{"compound": "In₃Al₃PAs₅", "space_group": "R3", "system": "neutral P on the Al site (P_Al) (site 2 of 3), 24 atoms per supercell, pure elements as reference", "method": "LDA", "remark": "doubtful: it includes the strain energy of another functional's geometry", "E_f [eV]": 2.47}
{"compound": "Ca₂OsInO₆", "space_group": "P2₁/c", "system": "neutral Ca vacancy defect (Vac_Ca), 40 atoms per supercell", "method": "HSE06", "remark": "not the ground state", "calculated gap between the highest occupied and lowest unoccupied levels [eV]": 0.223, "total magnetic moment per cell [Bohr magnetons]": 10, "max. atomic spin moment m_s [Bohr magnetons]": 1.584}